Calculated properties

| compound | space group | theory | result |
|---|---|---|---|
| Cm₂PN₄ | Pnma | r2SCAN | mean atomic basin volume of curium from Bader analysis 16.6 Å^3; avg. Bader vol. (P) 3.2 Å^3; avg. Bader vol. (N) 13.2 Å^3 |
| Ba4PbF10 | I4/mmm | r2SCAN | avg. Bader vol. (Ba) 24.1 Å^3; avg. Bader vol. (Pb) 21.8 Å^3; avg. Bader vol. (F) 16.2 Å^3 |
| C₆H₁₁N₁₅O₆ | P1̄ | r²SCAN+rVV10 | avg. Bader vol. (C) 6.3 Å^3; avg. Bader vol. (H) 3.3 Å^3; avg. Bader vol. (O) 16.3 Å^3; avg. Bader vol. (N) 12.3 Å^3 |
| Ba8 Bi1 Si6 | Pbcn | r2SCAN | avg. Bader vol. (Ba) 32.2 Å^3; avg. Bader vol. (Si) 33.8 Å^3; avg. Bader vol. (Bi) 64.3 Å^3 |
| Au8 Ca2 Ga1 Zn3 | C222 | r2SCAN | avg. Bader vol. (Ca) 12.8 Å^3; avg. Bader vol. (Au) 22.4 Å^3; avg. Bader vol. (Zn) 12.7 Å^3; avg. Bader vol. (Ga) 14.0 Å^3 |
| F3 Mn1 Tl1 | Pm3̄m | r²SCAN+U | avg. Bader vol. (Tl) 25.8 Å^3; avg. Bader vol. (Mn) 9.6 Å^3; avg. Bader vol. (F) 13.6 Å^3 |
| Ce2Br5F2 | Cmmm | r²SCAN+U | avg. Bader vol. (Ce) 18.6 Å^3; avg. Bader vol. (Br) 39.5 Å^3; avg. Bader vol. (F) 18.0 Å^3 |
| Au3Sn2Sb2 | C2/m | r²SCAN+rVV10 | avg. Bader vol. (Au) 23.9 Å^3; avg. Bader vol. (Sn) 22.3 Å^3; avg. Bader vol. (Sb) 25.7 Å^3 |